DFT results

crystal  space group  case  functional  remark  result
Mg6SO3Se2  P1  +3% biaxial strain in the (100) plane, other dimensions held  DFT-r2SCAN  -  total energy per atom referenced to zero strain 16.64 meV per atom; mean in-plane normal stress in the tension-positive convention 4.801 GPa
K2AgAuH6  I4/mmm  -  MS2  doubtful: it includes the strain energy of another functional's geometry  ΔE_mix vs. I4/mmm KAuH₃ and I4/mmm KAgH₃ -25.26 meV per atom
HgMg₃Se₃Te  No. 156  (112̄0) biaxial strain, ε∥ = +2.4%, ε⊥ = 0  DFT-PBEsol  -  calculated minimum direct energy gap 0.325 eV
Cd₂Mn₃Ti₆Tl  No. 65  -  DFT-HSE06  without LO-TO splitting  top zone-centre optical mode 317 cm^-1
CoPtSi₄  No. 123  at p = 3 GPa  DFT-r2SCAN  -  density of states N(E) averaged over approximately EF ± 0.2 eV 0.205 states/eV per atom; Drude ħω_p (rms average over x, y and z) 5.144 eV; in-plane Drude plasma frequency 5.366 eV; c-axis Drude plasma frequency 4.669 eV; mean ρ0 × λ over crystal directions 16.37 10⁻¹⁶ Ω m²; basal-plane ρλ 15.62 10⁻¹⁶ Ω m²
Al₄As₃P  No. 115  (001) biaxial strain, ε∥ = +3%, ε⊥ = 0  DFT-r2SCAN  -  total energy per atom referenced to zero strain 21.22 meV per atom; mean in-plane normal stress in the tension-positive convention 4.804 GPa
InAl2Se3  C2/m  -  PET-OMat-S+D3(BJ) (machine-learned potential)  -  bulk modulus B0 23 GPa
AuCoPdSn₂  No. 156  -  DFT-HSE06  -  lowest q = 0 optical phonon frequency ν_opt (minus sign if imaginary) 84.10 cm^-1
Hg4S3Se  I4/mmm  -  DFT-PBEsol  -  heat of formation -0.08 eV/atom
Mo₂Se₂Te₄W  No. 156  (0001) in-plane biaxial strain of -1%  r2SCAN+rVV10+SOC  -  total energy per atom referenced to zero strain 2.737 meV per atom; mean in-plane normal stress in the tension-positive convention -1.810 GPa
AlCo₂Ni  No. 123  -  DFT-HSE06  without LO-TO splitting  top zone-centre optical mode 338 cm^-1
CoFeNiPt  No. 47  -  MVS  -  density of states N(E) averaged over approximately EF ± 0.4 eV 0.653 states/eV per atom; spin polarisation of the electronic states near the Fermi level -62.69 %; largest on-site spin moment 3.144 Bohr magnetons